First-principles data

Formula	Case	Method	Remark	Result
loss of one Cl atom from adsorbed MoO2Cl2 to the Mo(111) surface, leaving MoO2Cl* and Cl*	-	RPBE//rev-vdW-DF2	the barrier may be too low, as DFT didn't follow the whole path; it probably has a faster way to split; the top lies below the separated reactants or products	reaction barrier measured from the adsorbed reactant -0.01 eV; transition-state energy relative to the gas-phase reactant -4.27 eV
surface reaction Al(C2H5)F2_ads → Al(C2H5)F_ads + F_ads on NiAl(110), Al/Ni termination	-	optB88-vdW//rev-vdW-DF2	the same calculation in rev-vdW-DF2 missed its lab check; the top lies below the separated reactants or products	reaction barrier measured from the adsorbed reactant 0.70 eV; transition-state energy relative to the gas-phase reactant -1.21 eV
loss of one H atom from adsorbed CH3N to the Ru(10-11) surface, leaving CH2N* and H*	-	optB88-vdW//rev-vdW-DF2	the same calculation in rev-vdW-DF2 missed its lab check	reaction barrier measured from the adsorbed reactant 0.79 eV
CHCCC* dissociation to CHC* + C2* on Al3Ta(110)-Al	-	RPBE//rev-vdW-DF2	-	reaction barrier measured from the adsorbed reactant 1.86 eV
loss of one N atom from adsorbed NCCN to the Ir(211) surface, leaving CCN* and N*	-	r2SCAN+rVV10//rev-vdW-DF2	the same calculation in rev-vdW-DF2 missed its lab check	reaction barrier measured from the adsorbed reactant 0.56 eV
reaction Al(C2H5)(MeCp)* → Al(C2H5)* + (MeCp)* on Al/Sc-terminated Al3Sc(111)	-	rev-vdW-DF2	this method missed its lab check	reaction barrier measured from the adsorbed reactant 0.09 eV
the reaction Al(CH3)Cl2* → Al(CH3)Cl* + Cl* on Rh(211)	-	rev-vdW-DF2	this method missed its lab check	reaction barrier measured from the adsorbed reactant 0.04 eV; transition-state energy relative to the gas-phase reactant -2.74 eV
N loss from TiHNF* to give TiHF* and N* on N/Ti-terminated TiN(100)	-	r2SCAN+rVV10//rev-vdW-DF2	the same calculation in rev-vdW-DF2 missed its lab check	reaction barrier measured from the adsorbed reactant 3.07 eV
transfer of the acetylacetonate ligand from adsorbed Al(N(CH3)2)2(acac) to the Al/Rh-terminated RhAl(110) surface to leave adsorbed Al(N(CH3)2)2	acac: acetylacetonate	optB88-vdW//rev-vdW-DF2	the same calculation in rev-vdW-DF2 missed its lab check; the saddle has no imaginary mode on a rigid slab; the barrier may be too low, as DFT didn't follow the whole path; a much lower path may exist	reaction barrier measured from the adsorbed reactant 1.39 eV; transition-state energy relative to the gas-phase reactant -0.92 eV
the reaction SiBr2I* → SiBrI* + Br* on Si-terminated hexagonal MoSi2(10-11)	-	rev-vdW-DF2	this method missed its lab check; the surface itself rearranges	reaction barrier measured from the adsorbed reactant 0.32 eV
the reaction SiN(C(CH3)(NCH(CH3)2))(CH(CH3)2)* → iPr-amd* + Si* on Ni/Si-terminated NiSi(111)	iPr-amd: N,N'-diisopropylacetamidinate	r2SCAN+rVV10//rev-vdW-DF2	the same calculation in rev-vdW-DF2 missed its lab check; the barrier may be too low, as DFT didn't follow the whole path	reaction barrier measured from the adsorbed reactant 1.00 eV
CH3Cl(a) → CH3(a) + Cl(a) on the Si-terminated (111) face of TiSi2, Strukturbericht C54	-	r2SCAN+rVV10//rev-vdW-DF2	the same calculation in rev-vdW-DF2 missed its lab check	reaction barrier measured from the adsorbed reactant 1.06 eV; transition-state energy relative to the gas-phase reactant 0.72 eV